First-principles data

CuGaSi2O6 (R32) by HSE06 -> calculated minimum direct band gap 2.169 eV
K2HgSnSe4 (I-42m), at 4 GPa by MVS -> calculated minimum direct band gap 2.729 eV